DFT results

Task: estimate the r²SCAN ΔSCF result for the nearest metal to an H on metal at an O vacancy holding two H (charge +2) in amorphous InGaZnO4 of low density (5.24 g/cm³) (remark: not checked against measurements; a learned potential made the glass; some sites include a lasting rearrangement of the glass).
Answer: 1σ of the Ga 2p CLS (N = 6 sites with Ga as that atom) 0.11 eV